Calculated properties

An In atom (neighbours O at 2.11, 2.11, 2.12 and 2.13 Å; H at 1.89 Å; nearest metal Zn at 3.09 Å; 1.89 Å from the defect) at an O vacancy holding one H (charge 0; as H on metal; the missing O was bonded to 2 In and 1 Ga; nearest metals Ga at 1.7 Å, In at 1.9 Å, Ga at 3.3 Å, In at 3.4 Å and Zn at 3.7 Å) in amorphous InGaZnO4 with a low mass density of 4.75 g cm⁻³ was studied in r2SCAN (remark: a learned potential made the glass; this form is never the stable one in HSE06), where its s-like net spin within the atom's PAW radius equals 0.004 electrons, its p component of the local spin magnetization in the PAW sphere equals 0.003 electrons and its d contribution to the atomic spin moment inside the PAW sphere equals 0.001 electrons.